Computed values

* Mg3 Rh4 Ti1 in P4/mmm, No. 123: N12-SX mean density of states in a window of roughly ±0.2 eV centred on E_F 0.271 states/eV per atom